Within transition-state theory on optB88-vdW//r²SCAN+rVV10 (no better than guessing on published processes), the initial uptake of tetrakis(dimethylamido)hafnium after the inhibitor bis(dimethylamino)dimethylsilane (100 Pa; a layer with a one-molecule gap in each cell wherever it stays) on bare tungsten(110) versus amorphous Al2O3, OH coverage 7.2 nm⁻² (at 10 Pa precursor) (remark: r2SCAN+rVV10 missed its lab check on sticking probabilities; first steps on ideal surfaces, not a film's selectivity; one patch of a glass that a learned potential made; the slab has a lower form; this approach missed its lab check on selectivity; uptake on W(110) may be too high) is found to have a log10 of the uptake rate on W(110) over that on Al2O3 (150 °C) of 0.0.